We ran HSE on RbSbO2 (space group C2/c) (remark: doubtful: two programs disagree under PBEsol) and found that its unit cell dimension b is 9.365 Å.
We ran DFT-LDA on InB3N4 (space group P-43m) (remark: doubtful) and found that its directionally averaged hole effective mass (harmonic mean) is 1.000 mₑ.